Relaxed structures from a DFT study of Ni on Si's site at the C core of the 90° Shockley partial in SiC (F-43m)

They can include metastable forms and reference structures, such as a clean host or a free molecule. Learned potentials proposed many of the starting structures, and made any amorphous part.

The defect in the dipole's cell (C288NiSi287, charge +2), relaxed in r2SCAN:
576
Lattice="15.0888 -15.1411 0.0158 16.9147 15.1411 -0.0209 0 0 12.3218" pbc="T T T"
C 8.446 -7.879 0.009
C 15.646 -5.361 0.006
C 20.925 -5.385 0.008
Si 22.695 -4.796 0.021
Si 6.601 -4.701 0.007
Si 17.433 -4.735 0.005
C 22.744 -2.908 0.023
C 27.833 -2.899 0.013
C 6.526 -2.806 0.003
C 12.193 -2.821 0.002
C 17.543 -2.844 0.005
Si 2.876 -2.2 0.007
Si 14.034 -2.197 0.005
C 2.622 -0.31 0.025
C 14.293 -0.312 0.008
Si 0.811 0.324 -0.002
Si 16.099 0.326 -0.002
Si 6.047 0.367 0.02
C 16.28 2.213 0.001
Si 18.083 2.844 -0.003
Si 23.55 2.759 0.03
Si 12.825 2.904 0.001
C 18.155 4.733 0.001
C 23.555 4.686 0.011
C 12.865 4.768 0.006
Si 25.356 5.337 -0.009
Si 14.629 5.382 0.003
Si 19.952 5.352 0.002
C 9.339 7.244 -0.001
C 14.634 7.259 0.006
C 19.968 7.25 -0.001
Si 11.102 7.857 0.02
Si 16.4 7.889 -0.001
Si 21.756 7.884 0.001
C 11.076 9.724 0.048
C 16.361 9.777 -0.005
C 21.732 9.787 -0.008
Si 12.822 10.364 0.008
Si 18.127 10.408 -0.01
C 18.03 12.299 -0.018
Si 14.465 12.913 -0.016
Si 10.926 0.505 0.124
Si 24.493 -2.312 0.164
C 25.091 -0.432 0.553
Si 8.8 0.512 1.181
C 26.53 -0.468 1.316
C 13.056 -12.931 1.539
Si 14.819 -12.292 1.545
C 14.741 -10.404 1.545
C 20.032 -10.368 1.531
Si 11.143 -9.796 1.544
Si 16.508 -9.77 1.545
C 11.133 -7.883 1.542
C 16.492 -7.884 1.545
C 21.775 -7.883 1.54
Si 12.934 -7.251 1.545
Si 18.261 -7.253 1.545
C 18.291 -5.371 1.546
C 7.55 -5.301 1.543
C 12.967 -5.35 1.546
Si 20.065 -4.763 1.549
Si 9.367 -4.666 1.508
Si 14.773 -4.729 1.546
C 20.148 -2.876 1.547
C 14.88 -2.835 1.549
C 9.408 -2.733 1.452
Si 11.333 -2.157 1.527
Si 16.698 -2.204 1.542
C 22.22 -0.411 1.519
C 16.946 -0.317 1.531
Si 18.776 0.311 1.508
Si 30.173 0.318 1.508
C 3.262 2.228 1.531
C 13.645 2.224 1.542
C 18.968 2.197 1.531
C 8.449 2.319 1.469
Si 26.302 2.745 1.523
Si 20.802 2.797 1.531
Si 4.982 2.906 1.514
Si 15.427 2.855 1.542
Si 10.202 2.951 1.528
C 15.495 4.74 1.543
C 20.852 4.701 1.54
C 26.252 4.677 1.526
C 10.219 4.797 1.54
Si 6.696 5.402 1.509
Si 11.989 5.386 1.546
Si 17.275 5.37 1.54
C 22.67 7.245 1.542
C 17.29 7.26 1.539
Si 13.747 7.878 1.547
Si 19.071 7.889 1.537
C 13.71 9.757 1.548
C 19.041 9.786 1.533
Si 15.461 10.397 1.535
Si 20.82 10.426 1.531
C 15.367 12.285 1.522
Si 17.109 12.93 1.52
C 16.888 14.822 1.514
Si 23.544 -7.295 1.552
Si 7.546 -7.235 1.553
C 23.537 -5.444 1.561
Si 25.282 -4.833 1.621
C 3.825 -2.816 1.552
Si 21.929 -2.301 1.564
Si 26.945 -2.319 1.56
Si 5.609 -2.153 1.565
C 5.336 -0.263 1.609
C 11.738 -0.295 1.588
Si 3.475 0.345 1.559
Si 13.498 0.337 1.558
C 24.426 2.132 1.584
Si 22.658 5.319 1.554
C 11.986 7.25 1.557
C 25.24 -2.974 1.706
Ni 24.063 0.196 2.002
C 9.09 -0.278 2.912
Si 8.595 -2.114 3.026
C 29.272 -0.332 3.007
Si 21.376 0.261 3.033
Si 27.409 0.279 2.973
C 27.248 2.168 3.049
Si 7.58 2.952 3.018
C 7.58 4.801 3.045
C 15.717 -12.926 3.085
Si 17.465 -12.284 3.089
C 12.053 -10.42 3.083
C 17.396 -10.403 3.085
Si 13.838 -9.78 3.084
Si 19.149 -9.761 3.081
C 8.443 -7.89 3.089
C 13.824 -7.886 3.084
C 19.131 -7.891 3.084
Si 15.608 -7.256 3.085
Si 20.893 -7.28 3.083
Si 10.238 -7.233 3.08
C 15.645 -5.366 3.085
C 20.899 -5.423 3.09
C 10.257 -5.304 3.069
Si 22.663 -4.861 3.099
Si 12.081 -4.705 3.086
Si 17.43 -4.738 3.085
Si 6.652 -4.646 3.089
C 22.661 -3.034 3.103
C 27.837 -2.892 3.099
C 12.163 -2.804 3.095
C 17.534 -2.849 3.084
C 6.647 -2.674 3.089
Si 2.867 -2.202 3.085
Si 14.024 -2.192 3.091
Si 19.323 -2.229 3.083
C 2.627 -0.309 3.084
C 14.292 -0.307 3.109
C 19.568 -0.34 3.063
Si 0.822 0.325 3.067
Si 16.107 0.326 3.085
Si 10.867 0.356 3.098
C 21.666 2.141 3.1
C 11.015 2.241 3.063
C 16.285 2.213 3.079
C 5.826 2.346 3.066
Si 18.088 2.842 3.074
Si 29.043 2.825 3.053
Si 12.792 2.862 3.078
C 12.845 4.74 3.084
C 18.16 4.734 3.077
C 23.559 4.652 3.104
Si 25.357 5.322 3.076
Si 9.343 5.402 3.075
Si 14.619 5.367 3.082
Si 19.958 5.354 3.078
C 14.627 7.249 3.084
C 9.337 7.255 3.084
C 19.978 7.26 3.075
Si 11.104 7.854 3.101
Si 16.396 7.884 3.079
Si 21.772 7.898 3.078
C 11.083 9.712 3.126
C 16.358 9.772 3.074
C 21.763 9.824 3.071
Si 12.823 10.364 3.092
Si 18.124 10.405 3.07
C 18.025 12.296 3.061
Si 14.461 12.919 3.053
Si 6.001 0.502 3.198
Si 23.536 2.699 3.16
Si 24.332 -2.357 3.256
C 23.722 -0.567 3.93
Si 8.119 0.517 4.268
C 22.282 -0.524 4.474
C 26.715 -0.378 4.541
C 13.04 -12.937 4.616
Si 14.811 -12.298 4.623
C 14.736 -10.409 4.625
C 20.031 -10.366 4.63
Si 11.152 -9.78 4.624
Si 16.504 -9.774 4.625
C 11.14 -7.874 4.619
C 16.487 -7.889 4.626
C 21.777 -7.882 4.624
Si 18.256 -7.259 4.624
Si 23.546 -7.287 4.641
Si 7.545 -7.239 4.63
Si 12.936 -7.248 4.623
C 12.971 -5.351 4.621
C 18.282 -5.38 4.627
C 23.541 -5.432 4.649
C 7.55 -5.306 4.628
Si 20.052 -4.778 4.629
Si 9.364 -4.669 4.622
Si 14.774 -4.73 4.624
C 20.119 -2.904 4.63
C 3.81 -2.833 4.619
C 14.883 -2.84 4.625
C 9.402 -2.736 4.621
Si 21.88 -2.362 4.63
Si 26.955 -2.269 4.631
Si 5.58 -2.156 4.625
Si 16.696 -2.206 4.624
C 16.939 -0.319 4.621
Si 3.421 0.34 4.639
Si 13.442 0.344 4.647
Si 18.745 0.315 4.608
Si 30.154 0.313 4.567
C 3.257 2.229 4.618
C 13.635 2.225 4.622
C 18.95 2.202 4.617
C 8.439 2.321 4.554
Si 20.774 2.815 4.621
Si 26.342 2.808 4.624
Si 4.979 2.91 4.62
Si 10.196 2.909 4.599
Si 15.425 2.851 4.618
C 15.493 4.737 4.621
C 20.842 4.712 4.621
C 26.28 4.707 4.613
C 10.215 4.771 4.61
Si 22.65 5.323 4.635
Si 6.698 5.401 4.596
Si 11.983 5.377 4.626
Si 17.275 5.366 4.618
C 11.984 7.243 4.637
C 22.668 7.245 4.618
C 17.289 7.256 4.618
Si 13.746 7.871 4.626
Si 19.07 7.884 4.616
C 13.712 9.747 4.625
C 19.037 9.779 4.609
Si 15.461 10.397 4.613
Si 20.816 10.417 4.609
C 15.365 12.288 4.598
Si 17.109 12.931 4.598
C 16.888 14.824 4.579
Si 25.292 -4.824 4.681
C 25.268 -2.959 4.735
Si 11.295 -2.158 4.651
C 5.182 -0.287 4.676
C 11.576 -0.27 4.693
C 24.556 2.127 4.725
Si 24.989 0.265 4.997
C 7.825 -0.287 5.98
C 10.271 -5.329 6.15
Si 8.322 -2.148 6.098
C 19.62 -0.341 6.116
C 29.358 -0.338 6.12
Si 21.479 0.255 6.085
Si 27.568 0.265 6.079
C 21.684 2.151 6.139
C 5.875 2.256 6.145
Si 29.046 2.833 6.147
Si 7.586 2.938 6.106
C 7.579 4.79 6.13
Si 18.127 10.407 6.15
C 18.03 12.299 6.142
Si 14.469 12.908 6.14
C 15.711 -12.927 6.165
Si 17.459 -12.283 6.169
C 12.055 -10.414 6.165
C 17.396 -10.398 6.166
Si 13.838 -9.777 6.167
Si 19.147 -9.744 6.163
C 8.443 -7.884 6.171
C 13.823 -7.883 6.165
C 19.137 -7.872 6.164
Si 15.607 -7.255 6.166
Si 20.905 -7.258 6.165
Si 10.242 -7.242 6.161
C 15.642 -5.364 6.167
C 20.925 -5.385 6.171
Si 22.697 -4.794 6.19
Si 6.601 -4.702 6.167
Si 12.09 -4.717 6.162
Si 17.428 -4.737 6.167
C 22.749 -2.906 6.194
C 27.84 -2.912 6.165
C 6.526 -2.807 6.164
C 12.192 -2.822 6.162
C 17.532 -2.846 6.166
Si 2.875 -2.2 6.167
Si 14.032 -2.198 6.165
Si 19.325 -2.225 6.163
C 2.623 -0.311 6.185
C 14.291 -0.313 6.166
Si 0.811 0.323 6.158
Si 16.095 0.325 6.156
Si 6.047 0.366 6.182
C 16.278 2.212 6.16
C 27.267 2.157 6.154
C 11.067 2.346 6.155
Si 18.08 2.843 6.157
Si 23.536 2.753 6.217
Si 12.826 2.903 6.161
C 18.154 4.733 6.16
C 23.55 4.675 6.177
C 12.865 4.768 6.166
Si 25.352 5.33 6.157
Si 9.344 5.389 6.15
Si 14.63 5.381 6.163
Si 19.951 5.353 6.161
C 9.339 7.242 6.16
C 14.634 7.259 6.166
C 19.967 7.25 6.158
Si 11.101 7.856 6.18
Si 16.4 7.889 6.159
Si 21.757 7.88 6.159
C 11.077 9.723 6.206
C 16.361 9.777 6.154
C 21.732 9.784 6.15
Si 12.825 10.358 6.165
Si 24.517 -2.32 6.336
Si 10.926 0.504 6.286
C 25.066 -0.499 6.79
Si 8.801 0.511 7.341
C 26.593 -0.492 7.478
C 9.408 -2.733 7.613
C 8.449 2.319 7.63
C 13.054 -12.934 7.699
Si 14.817 -12.293 7.706
C 14.74 -10.406 7.705
C 20.032 -10.368 7.692
Si 11.134 -9.801 7.707
Si 16.507 -9.77 7.706
C 11.131 -7.885 7.704
C 16.491 -7.885 7.705
C 21.776 -7.883 7.701
Si 12.931 -7.253 7.706
Si 18.261 -7.252 7.706
Si 23.545 -7.294 7.714
Si 7.545 -7.233 7.713
C 12.966 -5.351 7.708
C 18.29 -5.37 7.706
C 23.541 -5.446 7.724
C 7.55 -5.299 7.704
Si 20.063 -4.757 7.71
Si 9.367 -4.665 7.668
Si 14.771 -4.73 7.708
C 20.145 -2.872 7.706
C 3.824 -2.816 7.712
C 14.876 -2.836 7.711
Si 21.917 -2.277 7.722
Si 26.965 -2.329 7.716
Si 5.609 -2.153 7.725
Si 11.333 -2.156 7.688
Si 16.692 -2.205 7.705
C 22.168 -0.387 7.664
C 11.741 -0.296 7.75
C 16.933 -0.318 7.693
Si 3.474 0.345 7.721
Si 13.5 0.336 7.72
Si 18.753 0.312 7.671
Si 30.175 0.315 7.666
C 3.262 2.228 7.692
C 13.646 2.224 7.703
C 18.959 2.199 7.692
Si 26.27 2.733 7.702
Si 20.791 2.806 7.696
Si 4.982 2.906 7.675
Si 15.427 2.854 7.703
Si 10.202 2.951 7.689
C 15.495 4.739 7.704
C 20.847 4.708 7.7
C 26.245 4.668 7.691
C 10.219 4.796 7.701
Si 22.653 5.33 7.717
Si 6.696 5.403 7.671
Si 11.989 5.386 7.706
Si 17.276 5.369 7.701
C 11.986 7.25 7.718
C 17.29 7.26 7.7
C 22.668 7.251 7.701
Si 13.747 7.877 7.708
Si 19.071 7.889 7.697
C 13.71 9.754 7.709
C 19.04 9.786 7.693
Si 15.461 10.396 7.696
Si 20.82 10.425 7.691
C 15.368 12.283 7.682
Si 17.109 12.929 7.681
C 16.89 14.821 7.674
Si 25.289 -4.836 7.787
C 5.335 -0.263 7.77
C 24.382 2.11 7.802
C 25.262 -2.992 7.876
Si 23.913 0.239 8.032
C 9.091 -0.277 9.072
Si 27.41 0.272 9.114
C 15.717 -12.926 9.245
Si 17.465 -12.284 9.249
C 12.054 -10.419 9.243
C 17.396 -10.402 9.246
Si 13.837 -9.779 9.244
Si 19.149 -9.76 9.241
C 13.825 -7.885 9.245
C 19.132 -7.889 9.244
Si 15.609 -7.255 9.245
Si 20.894 -7.275 9.243
Si 10.238 -7.23 9.24
C 15.645 -5.365 9.246
C 20.903 -5.417 9.249
C 10.257 -5.301 9.23
Si 12.082 -4.704 9.247
Si 17.43 -4.736 9.246
Si 6.652 -4.644 9.25
C 17.533 -2.847 9.245
C 6.647 -2.672 9.249
Si 2.866 -2.202 9.246
Si 19.322 -2.225 9.243
Si 8.596 -2.112 9.187
C 2.626 -0.309 9.246
C 19.549 -0.336 9.226
C 29.28 -0.333 9.168
Si 0.82 0.324 9.229
Si 21.341 0.27 9.191
C 11.016 2.241 9.224
C 16.285 2.213 9.242
C 27.249 2.168 9.212
C 5.826 2.346 9.227
Si 18.088 2.842 9.238
Si 29.039 2.825 9.212
Si 12.792 2.862 9.239
Si 7.58 2.952 9.178
C 12.846 4.74 9.245
C 18.159 4.735 9.24
C 7.581 4.801 9.206
Si 25.354 5.334 9.236
Si 9.343 5.402 9.236
Si 14.619 5.368 9.244
Si 19.956 5.357 9.241
C 14.627 7.249 9.246
C 9.338 7.254 9.245
C 19.977 7.263 9.237
Si 16.396 7.884 9.241
Si 21.771 7.903 9.238
C 16.357 9.773 9.237
C 21.763 9.827 9.231
Si 18.123 10.405 9.232
C 18.024 12.296 9.223
Si 14.465 12.918 9.215
C 8.443 -7.882 9.25
Si 22.667 -4.847 9.255
C 22.675 -3.019 9.254
C 27.845 -2.899 9.264
C 12.163 -2.803 9.257
Si 14.024 -2.192 9.253
C 14.293 -0.306 9.274
Si 16.108 0.326 9.252
Si 10.868 0.356 9.258
C 21.661 2.157 9.256
Si 23.531 2.771 9.324
C 23.547 4.688 9.276
Si 11.106 7.852 9.265
C 11.088 9.707 9.293
Si 12.825 10.362 9.256
Si 24.354 -2.343 9.423
Si 6.002 0.502 9.359
C 23.845 -0.51 9.884
Si 8.119 0.517 10.427
C 22.32 -0.502 10.571
C 26.736 -0.37 10.7
Si 30.149 0.313 10.73
C 8.439 2.321 10.715
C 16.885 14.825 10.744
C 13.043 -12.935 10.775
Si 14.813 -12.297 10.783
C 14.737 -10.408 10.785
C 20.031 -10.365 10.79
Si 11.156 -9.774 10.782
Si 16.505 -9.772 10.786
C 11.143 -7.869 10.779
C 16.489 -7.887 10.786
C 21.778 -7.88 10.784
Si 18.259 -7.255 10.784
Si 23.547 -7.284 10.799
Si 7.545 -7.232 10.791
Si 12.938 -7.245 10.783
C 18.287 -5.376 10.787
C 23.543 -5.428 10.807
C 7.55 -5.302 10.79
C 12.973 -5.349 10.782
Si 20.058 -4.769 10.786
Si 25.296 -4.82 10.847
Si 9.365 -4.667 10.783
Si 14.776 -4.729 10.786
C 20.135 -2.893 10.785
C 3.81 -2.832 10.781
C 14.886 -2.838 10.788
C 9.402 -2.735 10.783
Si 21.902 -2.33 10.773
Si 26.957 -2.264 10.79
Si 5.58 -2.155 10.786
Si 11.296 -2.157 10.812
Si 16.7 -2.205 10.787
C 5.182 -0.286 10.838
C 16.947 -0.318 10.791
Si 3.421 0.34 10.8
Si 13.443 0.345 10.81
Si 18.758 0.316 10.776
C 3.257 2.229 10.779
C 13.636 2.225 10.784
C 18.954 2.204 10.783
Si 20.779 2.819 10.782
Si 26.348 2.825 10.777
Si 4.98 2.911 10.781
Si 10.196 2.909 10.76
Si 15.425 2.851 10.781
C 15.493 4.738 10.783
C 20.842 4.718 10.785
C 26.285 4.72 10.771
C 10.215 4.771 10.772
Si 22.647 5.344 10.796
Si 6.699 5.402 10.756
Si 11.984 5.376 10.788
Si 17.275 5.367 10.78
C 11.985 7.242 10.801
C 17.289 7.257 10.78
C 22.665 7.26 10.784
Si 13.746 7.872 10.789
Si 19.07 7.885 10.778
C 13.712 9.75 10.791
C 19.037 9.78 10.772
Si 15.46 10.399 10.776
Si 20.816 10.418 10.771
C 15.364 12.29 10.764
Si 17.108 12.931 10.761
C 25.271 -2.958 10.903
C 11.577 -0.27 10.855
C 24.564 2.16 10.866
Si 24.992 0.298 11.067
C 7.826 -0.287 12.141
Si 21.574 0.261 12.222
Si 27.557 0.29 12.234
C 15.712 -12.926 12.326
Si 17.46 -12.283 12.33
C 12.06 -10.409 12.324
C 17.396 -10.398 12.327
Si 13.842 -9.773 12.326
Si 19.148 -9.743 12.323
C 13.826 -7.88 12.326
C 19.137 -7.871 12.325
Si 15.61 -7.252 12.327
Si 20.905 -7.258 12.324
Si 10.244 -7.238 12.321
C 10.273 -5.326 12.31
Si 12.092 -4.715 12.323
Si 19.343 -2.224 12.32
Si 8.322 -2.147 12.259
C 19.666 -0.342 12.284
C 29.345 -0.334 12.291
C 21.706 2.155 12.298
C 27.279 2.174 12.306
C 5.875 2.256 12.305
C 11.067 2.346 12.316
Si 29.057 2.84 12.303
Si 7.586 2.939 12.266
C 7.579 4.791 12.291
Si 9.344 5.39 12.31
